Calculated properties

Q: What does LDA give for the (100) surface of BeCd3S4 [I-42m] (8.4 Å film)?
A: The E_vac − E_CBM is 5.58 eV.